Simulation summary

With r2SCAN+rVV10, we obtain for Fm-3m Au(111) on P63/mmc BaAgSb(0001) (remark: this method failed a lab check: work of separation) a work of separation of 0.925 J/m².
Calculations on B1 magnesium oxide (100) on top of hexagonal SrAgP(10-10) with r2SCAN+rVV10 yield a work of separation of 0.487 J/m², a shortest distance across of 2.35 Å and an interface dipole of -0.702 eV.
Calculations on body-centered cubic tantalum(110) on top of orthorhombic strontium metavanadate (100) with r2SCAN+rVV10 (remark: this method failed a lab check: work of separation) yield a work of separation of 2.14 J/m².
Calculations on a M'-type gadolinium tantalate (010)/cubic silicon(110) junction, fit 2 with r2SCAN+rVV10 with HSE06 band edges (remark: 4f levels left out) yield a valence offset (film less substrate) of -4.35 eV and a conduction offset (film less substrate) of 0.134 eV.
Calculations on a tetragonal strontium hydride bromide (001)/cubic strontium sulfide (100) junction, fit 2 with r2SCAN+rVV10 with HSE06 band edges yield a valence offset (film less substrate) of -1.91 eV and a conduction offset (film less substrate) of -0.552 eV.
With r2SCAN+rVV10, we obtain for monoclinic lanthanum disilicate (011) on top of rhombohedral barium titanate (11-20) a work of separation of 1.12 J/m², a shortest distance across of 2.12 Å and an interface dipole of -0.726 eV.
Calculations on P312 SrGeTeO6(0001) on Fd-3m Si(111) with r2SCAN+rVV10 with HSE06 band edges yield a valence offset (film less substrate) of -0.565 eV and a conduction offset (film less substrate) of 3.57 eV.
Calculations on a trigonal AgScSe<sub>2</sub>(10-10)/rhombohedral bismuth telluride (0001) junction with r2SCAN+rVV10 with HSE06 band edges yield a valence offset (film less substrate) of 0.0958 eV and a conduction offset (film less substrate) of 1.18 eV.